formula & symmetry & system & functional & remark & result \\
\hline
C6 Ca1 Y3 & R3c & - & r2SCAN & - & atomic volume 14.4 A^3/atom \\
Bi2 O1 Sr3 & Cmcm & (150) facet & r2SCAN+rVV10 & - & specific surface energy 0.61 J m-2 \\
Bi1 Cs1 Sn1 & Imm2 & - & r2SCAN & - & crystal density 5.80 g/cm3; decomposition energy ΔEd (compound minus competing phases) -2 meV atom⁻¹; cohesive energy Ec 2.45 eV atom⁻¹ \\
Ge1 O1 & R3 & - & Meep, on r2SCAN with the gap of HSE06 & - & wire-grid PER at 248 nm 33.6 dB; transmittance of the wire-grid polariser at a wavelength of 248 nm 45 % \\
Cs1 Ir4 O24 Rb3 Ta4 & Pmm2 & - & r2SCAN & - & net magnetic moment μ 0.00 μB per atom \\
Li1 O3 V1 & Cc & - & r2SCAN & - & atomic volume 15.2 A^3/atom \\
Ge1 K6 Na1 O7 P1 S1 & P2_1 & - & HSE06 & - & computed smallest valence-to-conduction band separation at the same k-point 4.10 eV; crystal density 2.40 g/cm3; decomposition energy ΔEd (compound minus competing phases) 64 meV atom⁻¹ \\
La3Bi3O11 & Pn-3 & - & r2SCAN, with independent particles & - & extinction coefficient κ of the film at a wavelength of 248 nm 0.50; Re(ñ) of the film at 248 nm 2.45 \\
Cs2 O2 Sr1 & Ibam & - & G0W0 with spin-orbit coupling & - & computed electronic band gap 3.75 eV \\
ScGa3O3N2 & P63/mmc & - & HSE06 & - & formation energy per atom -1.78 eV atom⁻¹ \\
Hf1 Nb1 P1 & Pnma & - & r2SCAN & - & crystal density 10.00 g/cm3; decomposition energy ΔEd (compound minus competing phases) -86 meV atom⁻¹; cohesive energy Ec 6.52 eV atom⁻¹; DOS at EF 0.45 per eV per atom \\
Hf1 Se2 Te1 & P2_1/m & - & vdW-DF-cx & - & computed electronic band gap 0.00 eV \\
Br1 I1 Na4 Pb2 Sb2 & R3m & (11-20) facet & r2SCAN+rVV10 & - & specific surface energy 0.47 J m-2 \\
Cr3BN & Cmcm & - & r2SCAN & - & modulus of rigidity 150 GPa; tensile modulus 360 GPa \\
Ge3 S11 W4 & P-3 & - & r2SCAN+rVV10 & or more & hole effective mass in the heaviest direction 50 mₑ \\
Ge1 In1 Te2 & P2_1/c & - & r2SCAN+rVV10 & - & modulus of rigidity 7 GPa; tensile modulus 19 GPa \\